{"compound": "monoclinic (P21/c) ZrO2 with Sc on 12.5% of the cation sites and F on 6.25% of the anion sites", "system": "stress-free, one quasi-random Zr28Sc4O60F4 cell", "method": "r²SCAN+rVV10", "remark": "not checked against measurements", "computed band gap (counting any defect levels) [eV]": 4.27}
{"compound": "Hf₀.₅Zr₀.₅O₂ in the tetragonal P42/nmc structure with Al replacing 6.25% of the cations, charge-balanced by vacancies on 1.56% of the O sites", "system": "ε_xx = ε_yy = +1% referred to the polar phase's (111) plane, this phase's own lowest-energy orientation, one SQS realization, Hf₁₅Zr₁₅Al₂O₆₃", "method": "HSE06 on r²SCAN+rVV10 geometries", "remark": "not checked against measurements; the tetragonal cell is distorted, and is tetragonal only on average", "computed band gap (counting any defect levels) [eV]": 5.69}
{"compound": "wurtzite-type AlN with magnesium substituted on 8.33% and zirconium on 8.33% of the cation sites", "system": "(0001) thin film under -1% biaxial strain, one quasirandom Al₄₀Mg₄Zr₄N₄₈ supercell", "method": "HSE06 on r²SCAN+rVV10 geometries", "remark": "this method missed its lab check", "computed band gap (counting any defect levels) [eV]": 3.76}
{"compound": "wurtzite-type AlN with boron substituted on 12.5% and yttrium on 12.5% of the cation sites", "system": "relaxed lattice parameters and positions (zero stress), one Al₃₆B₆Y₆N₄₈ SQS, no configurational averaging", "method": "HSE", "remark": "this method missed its lab check", "computed band gap (counting any defect levels) [eV]": 3.80}
{"compound": "Ce-alloyed anatase TiO₂ with 1 Ce on the Ti sublattice per 8 formula units", "system": "stress-free, space group Cmm2", "method": "DD-PBE0 on r²SCAN+rVV10 geometries", "remark": "not checked against measurements; functionals give different space groups", "computed band gap [eV]": 3.24}
{"compound": "Gd-doped wurtzite GaN with Gd on 8.33% of cation sites", "system": "ε = +1% (biaxial), (0001) film, Ga₄₄Gd₄N₄₈ SQS supercell, collective wurtzite-to-wurtzite inversion via the layered-hexagonal geometry", "method": "HSE06 on r²SCAN+rVV10 geometries", "remark": "4f levels left out", "computed band gap (at the transition state) [eV]": 2.87}
{"compound": "Pca2_1 HfO₂:(Y,Sc) with 6.25% Y and 6.25% Sc on the cation sublattice and 3.12% charge-compensating V_O on the O sublattice", "system": "σ = 0, Hf₂₈Y₂Sc₂O₆₂ SQS (one configuration), lowest path found for P reversal of 32 f.u., no constraint on the path", "method": "HSE06 on r²SCAN+rVV10 geometries", "computed band gap (at the transition state) [eV]": 5.78}
{"compound": "HfO₂ in the tetragonal P42/nmc structure with Mg replacing 3.12% of the cations, charge-balanced by vacancies on 1.56% of the O sites", "system": "ε_xx = ε_yy = 0% referred to the polar phase's (111) plane, this phase's own lowest-energy orientation, one SQS realization, Hf₃₁MgO₆₃", "method": "GGA-PBEsol", "remark": "not checked against measurements; the tetragonal cell is distorted, and is tetragonal only on average", "computed band gap (counting any defect levels) [eV]": 4.28}